Simulation summary

According to r2SCAN meta-GGA, the (001) surface of intermetallic MnPt4Cu3 (I4/mmm, #139) has a surface formation energy of 1.9 J m-2. At the r2SCAN+rVV10 level, the (111) surface of AgSn2Sb3 (Cc) (remark: perhaps lowered by a distortion) shows a surface formation energy of 0.6 J m-2. At the r2SCAN+rVV10 level, the (311) surface of Cu4HfTe4 (P-43m) shows a surface formation energy of 0.6 J m-2. At the r2SCAN meta-GGA level, the (111) surface of intermetallic W31Sn (Fm-3m, #225) shows a surface formation energy of 3.4 J m-2. At the r2SCAN meta-GGA level, the (100) surface of uranium cobalt germanide (UCoGe) (Pnma, #62) shows a surface formation energy of 1.4 J m-2. At the r2SCAN+rVV10 level, the (310) surface of silver telluride (AgTe3) (Im-3m, #229) (remark: perhaps lowered by a distortion) shows a surface formation energy of 0.4 J m-2. According to r2SCAN+rVV10, the (11-22) surface of strontium digallide (P6/mmm, #191) has a surface formation energy of 1.1 J m-2. At the r2SCAN meta-GGA level, the (110) surface of cesium platinum germanide (CsPt4Ge4) (I4/m, #87) shows a surface formation energy of 0.7 J m-2. At the r2SCAN+rVV10 level, the (101) surface of Tl3GeTe3 (P-1, #2) shows a surface formation energy of 0.3 J m-2. According to r2SCAN+rVV10, the (0001) surface of β-GaSe (P63/mmc) has a surface formation energy of 0.1 J m-2. According to r2SCAN+rVV10, the (010) surface of lead tin molybdenum telluride (Pb7Sn8MoTe16) (Fmm2, #42) has a surface formation energy of 0.4 J m-2. At the r2SCAN+rVV10 level, the (100) surface of intermetallic LaPdBi (F-43m, #216) shows a surface formation energy of 1.0 J m-2.